First-principles data

mBEEF run on FeCoSe3 (Cmc21) (remark: doubtful: it includes the strain energy of another functional's geometry) finished: heat of formation = -0.24 eV per atom